{"compound": "Sr2AlGeAs", "space_group": "P2_1/m, monoclinic", "method": "r²SCAN+rVV10", "m_e*[010] [m₀]": 0.32, "electron effective mass at 22° from [101] [m₀]": 0.43, "electron effective mass at 9° from [10−1] [m₀]": 1.3}
{"compound": "WNiRh2", "space_group": "I4/mmm", "method": "DFT (r2SCAN)", "principal EFG component V_zz at the W site [×10²¹ V/m²]": -5.64, "η_Q(W)": 0.00, "principal EFG component V_zz at the Ni site [×10²¹ V/m²]": -3.10, "η_Q(Ni)": 0.00, "magnitude of e²qQ/h at the Ni site [MHz]": 12.1, "highest NQR transition frequency for Ni [MHz]": 6.07}
{"compound": "ScRhIn", "space_group": "P-62m, hexagonal", "method": "DFT (r2SCAN)", "per-atom electron population of the occupied In(5p) states": 2.3, "DOS-weighted average of E − E_F over occupied In 5p states [eV]": -2.71}
{"compound": "MoFeIr6", "space_group": "P4/mmm, tetragonal", "method": "DFT (r2SCAN)", "ρλ product along the least favorable axis [×10⁻¹⁶ Ω m²]": 14.0}
{"compound": "La3BiCu2O8", "space_group": "P4mm, tetragonal", "method": "DFT (r2SCAN)", "single-crystal elastic constant C11 [GPa]": 236, "single-crystal elastic constant C12 [GPa]": 141, "single-crystal elastic constant C13 [GPa]": 72.6, "single-crystal elastic constant C33 [GPa]": 203, "single-crystal elastic constant C44 [GPa]": 37.7, "single-crystal elastic constant C66 [GPa]": 107}
{"compound": "MgHfPdIn", "space_group": "F-43m, cubic", "method": "DFT (r2SCAN)", "bare conduction-electron plasma energy E_p [eV]": 5.04, "lowest plasmon excitation energy [eV]": 12.69, "−ε_1/ε_2 at 633 nm": 0.14, "solar absorptance of an opaque sample [%]": 45, "luminous transmittance of a 10 nm thick film [%]": 41, "average interband ε₂ between 800 and 2500 nm": 28}
{"compound": "BaPd3Ga2", "space_group": "P6/mmm, hexagonal", "method": "DFT (r2SCAN)", "mean Bader basin volume V_Bader of Ba [Å3]": 24.5, "mean Bader basin volume V_Bader of Pd [Å3]": 20.5, "mean Bader basin volume V_Bader of Ga [Å3]": 14.8}
{"compound": "SrIrIn3", "space_group": "P2_1/m, monoclinic", "method": "DFT (r2SCAN)", "absorption cross section per unit volume of a small sphere in water from 400 to 700 nm [μm²/μm³]": 22, "absorption cross section per unit volume of a small sphere in water from 700 to 1350 nm [μm²/μm³]": 5.6}